Calculated properties

Ba2CaCl6 in Immm by r2SCAN+rVV10 shifted to the HSE06 gap -> refractive index at long wavelengths 1.71, electronic permittivity 2.94, refractive index at 589 nm 1.74, birefringence at long wavelengths 0.006, birefringence at 589 nm 0.006, Abbe number 47
HgPaCl4 in Imma by r2SCAN+rVV10 shifted to the HSE06 gap -> refractive index at long wavelengths 1.85, electronic permittivity 3.42, refractive index at 589 nm 1.91, birefringence at long wavelengths 0.051, birefringence at 589 nm 0.063, onset of direct absorption at 1 per μm 2.85 eV
Na6AuF12 in P-1 by r2SCAN shifted to the HSE06 gap -> refractive index at long wavelengths 1.65, electronic permittivity 2.73, refractive index at 589 nm 1.88, birefringence at long wavelengths 0.316, birefringence at 589 nm 0.725, onset of direct absorption at 1 per μm 2.40 eV
Zn2IrBr8 in C2/m by r2SCAN+rVV10 shifted to the HSE06 gap -> refractive index at long wavelengths 2.55, electronic permittivity 6.52, refractive index at 589 nm 1.63, birefringence at long wavelengths 0.480, birefringence at 589 nm 1.128, onset of direct absorption at 1 per μm 1.10 eV
C7H6BNO3 in P21/c by r2SCAN+rVV10 shifted to the HSE06 gap -> refractive index at long wavelengths 1.79, electronic permittivity 3.20, refractive index at 589 nm 1.84, birefringence at long wavelengths 0.312, birefringence at 589 nm 0.337, Abbe number 21
CrF5 in P2_1 by r2SCAN+U+rVV10 shifted to the HSE06 gap -> refractive index at long wavelengths 1.78, electronic permittivity 3.15, refractive index at 589 nm 1.83, birefringence at long wavelengths 0.140, birefringence at 589 nm 0.159, Abbe number 18
Cs2PrErSe4 in P2/m by r2SCAN+rVV10 shifted to the HSE06 gap -> refractive index at long wavelengths 2.29, electronic permittivity 5.25, refractive index at 589 nm 2.45, birefringence at long wavelengths 0.087, birefringence at 589 nm 0.125, onset of direct absorption at 1 per μm 3.05 eV
Cs2HfSe3 in Cmcm by r2SCAN+rVV10 shifted to the HSE06 gap -> refractive index at long wavelengths 2.19, electronic permittivity 4.78, refractive index at 589 nm 2.40, birefringence at long wavelengths 0.178, birefringence at 589 nm 0.449, onset of direct absorption at 1 per μm 2.38 eV
Tl2HgUCl6 in P1 by r2SCAN+U shifted to the HSE06 gap -> refractive index at long wavelengths 1.80, electronic permittivity 3.23, refractive index at 589 nm 1.84, birefringence at long wavelengths 0.039, birefringence at 589 nm 0.046, Abbe number 24
RbCaIBr2 in P4mm by r2SCAN+rVV10 shifted to the HSE06 gap -> refractive index at long wavelengths 1.74, electronic permittivity 3.03, refractive index at 589 nm 1.78, birefringence at long wavelengths 0.019, birefringence at 589 nm 0.023, Abbe number 29
Li3Y3SnS8 in R-3m by r2SCAN shifted to the HSE06 gap -> refractive index at long wavelengths 2.37, electronic permittivity 5.61, refractive index at 589 nm 2.51, birefringence at long wavelengths 0.118, birefringence at 589 nm 0.184, onset of direct absorption at 1 per μm 1.86 eV
Cs3Pu2Cl8 in P-1 by r2SCAN+rVV10 shifted to the HSE06 gap -> refractive index at long wavelengths 2.22, electronic permittivity 4.93, refractive index at 589 nm 1.76, birefringence at long wavelengths 1.171, birefringence at 589 nm 0.183, onset of direct absorption at 1 per μm 0.57 eV